- Ca1 Co1 Ge1 (P4/nmm), at 6 gigapascals: HSE06 average volume per atom 17.3 Å³/atom
- C10H10Cl2CdN6O2 (P-1): rVV10 computed smallest valence-to-conduction band gap at the same k-point 2.466 eV
- B1 Ga1 N2 (R3m): optB88-vdW transverse elastic wave velocity in the polycrystal 4.964 km s⁻¹, Debye temperature Θ$_D$ from the average sound velocity 793.2 K
- Au2AgSn4 (R-3m): PET-MAD-S 1.6 (machine-learned potential) wavenumber of the lowest-lying optical phonon at the Brillouin zone centre (negative if imaginary) 32.58 1/cm
- Au1 La1 O2 (Pnnm), (010) biaxial strain, ε = +0.5%: HSE06 computed bandgap energy 3.41 eV
- Bi2 S1 Se1 Te1 (Pm): r2SCAN+D3(BJ) E$_f$ -0.40 eV atom⁻¹
- ordered Ba$_{0.5}$Sr$_{0.5}$Se$_{0.75}$Te$_{0.25}$ (I4/mmm), at 4 gigapascals: PBEsol average volume per atom 31.8 Å³/atom
- Sr2ZrTiN4 (P4mm): LDA computed bandgap energy 0.77 eV
- Ag2 S3 Se1 Sn1 Sr1 (P2$_1$): SevenNet-0 (machine-learned potential) average volume per atom 25.5 Å³/atom
- Cs3Rb2AuSbP (R3m): r2SCAN E$_f$ -0.54 eV atom⁻¹
- Cu1 Ga1 Pt1 Sc1 (F$\bar{4}$3m): PBEsol E$_f$ -0.71 eV atom⁻¹
- Au1 I4 Li3 (Amm2), at the lattice parameters of Li$_3$AgI$_4$: vdW-DF3-opt1 average electron effective mass 0.24 m₀